DFT results

| compound | symmetry | theory | remark | alloy formation energy referenced to the Fm3̄m phases of silver and iron [meV per atom] |
|---|---|---|---|---|
| tetragonal FeAg | P4/mmm | EAM (force field) | doubtful: the cell and its end members may not have kept one structure | -6.801 |
| cubic FeAg₃ | Pm3̄m | PBE | not the ground state; doubtful: it includes the strain energy of another functional's geometry | 332.8 |